Calculated properties

silicon carbide (SiC) (F4̄3m, cubic), F_C at the C core of the 90° Shockley partial dislocation, Burgers vector 1/6⟨112⟩, line along ⟨110⟩, glide plane (111), core structure: glide set, with the double-period reconstruction, one defect per 12.3 Å of line by HSE06 on r²SCAN geometries (remark: the same calculation in r2SCAN missed its lab check in Si) -> binding energy to the dislocation (positive if they attract, Fermi level at mid-gap, charge +1 at the core and +2 in the bulk) 3.37 eV, binding energy to the dislocation (positive if they attract, charge +1) 3.49 eV
gallium arsenide (GaAs) (F4̄3m, cubic), Ga-site Si at the As core of the vacancy-type Frank partial dislocation, partial with b = 1/3⟨111⟩ bounding a (111) stacking fault, ξ ∥ ⟨110⟩, lowest-energy core of those found, 1 defect per 16.0 Å of line length by HSE06 on r²SCAN geometries (remark: the same calculation in r2SCAN missed its lab check in Si; includes the potential of a charged line, which depends on the cell) -> binding energy to the dislocation (positive if they attract, charge +1) 0.43 eV
Si (Fd-3m), interstitial F at the 90° Shockley partial, Burgers vector 1/6⟨112⟩, line along ⟨110⟩, glide plane (111), core structure: glide set, with the single-period reconstruction, one defect per 15.4 Å of line by HSE06 on r²SCAN geometries (remark: the same calculation in r2SCAN missed its lab check; the clean core has a lower form, which was corrected for) -> binding energy to the dislocation (positive if they attract, Fermi level 0.1 eV above the valence band) 0.80 eV, binding energy to the dislocation (positive if they attract, Fermi level 0.98 eV above the valence band) 0.96 eV
germanium (Ge) (Fd3̄m, cubic), silver interstitial at the Lomer edge dislocation, Burgers vector 1/2⟨110⟩, line along ⟨110⟩, glide plane (001), core structure: 5/7 ring, one defect per 16.1 Å of line by dielectric-dependent r²SCAN hybrid on r²SCAN geometries (remark: the same calculation in r2SCAN missed its lab check in Si; an electronic state is unsure; the crystal between the cell's cores is strongly sheared) -> binding energy to the dislocation (positive if they attract, charge +1) 1.15 eV
aluminum arsenide (AlAs) (F4̄3m, cubic), oxygen on the arsenic sublattice at the Al-core 30° Shockley partial dislocation, Burgers vector 1/6⟨112⟩, line along ⟨110⟩, glide plane (111), core structure: glide set, with its core atoms paired along the line, one defect per 16.1 Å of line by dielectric-dependent r²SCAN hybrid on r²SCAN geometries (remark: the same calculation in r2SCAN missed its lab check in Si; includes the potential of a charged line, which depends on the cell) -> binding energy to the dislocation (positive if they attract, charge +1) 1.13 eV
CdTe (F-43m), interstitial Cu at the Te core of the Frank partial of interstitial type, Burgers vector 1/3⟨111⟩, line along ⟨110⟩, fault plane (111), lowest core structure found, one defect per 18.5 Å of line by HSE06 on r²SCAN geometries (remark: the same calculation in r2SCAN missed its lab check in Si; the clean core has a lower form, which was corrected for; the core shifts or is rebuilt, so it depends on the defects' spacing; includes the potential of a charged line, which depends on the cell) -> binding energy to the dislocation (positive if they attract, charge +1) 1.08 eV
indium phosphide (InP) (F4̄3m, cubic), Mn_In at the In core of the 90° Shockley partial dislocation, Burgers vector 1/6⟨112⟩, line along ⟨110⟩, glide plane (111), core structure: glide set, with the double-period reconstruction, one defect per 16.7 Å of line by DFT (r2SCAN) (remark: this method missed its lab check in Si; includes the potential of a charged line, which depends on the cell) -> binding energy to the dislocation (positive if they attract, Fermi level 0.54 eV above the valence band) 0.54 eV, binding energy to the dislocation (positive if they attract, Fermi level 1.03 eV above the valence band) -0.24 eV
aluminum nitride (AlN) (P6₃mc, hexagonal), Ga_Al at the perfect basal screw dislocation, Burgers vector 1/3⟨11-20⟩, line along ⟨11-20⟩, core structure: shuffle set, in the middle of a six-membered ring, one defect per 12.4 Å of line by HSE06 on r²SCAN geometries (remark: the same calculation in r2SCAN missed its lab check in Si) -> binding energy to the dislocation (positive if they attract, charge 0) 0.22 eV
BAs (F-43m), N on As's site at the As core of the 90° Shockley partial, Burgers vector 1/6⟨112⟩, line along ⟨110⟩, glide plane (111), core structure: glide set, with the double-period reconstruction, one defect per 13.5 Å of line by DFT (r2SCAN) (remark: this method missed its lab check in Si; includes the potential of a charged line, which depends on the cell) -> binding energy to the dislocation (positive if they attract, Fermi level 0.11 eV above the valence band) 1.76 eV, binding energy to the dislocation (positive if they attract, Fermi level 0.54 eV above the valence band) 2.62 eV